Simulation summary

Within SevenNet-l3i5 (machine-learned potential), Ga₄SiO₄ (I4̄) (remark: without LO-TO splitting) is found to have a highest phonon wavenumber at q = 0 (without LO–TO splitting) of 415 1/cm.
Al₂InGaTe₂SeS (Cm) was studied in rVV10, where its V/N equals 30 Å^3/atom.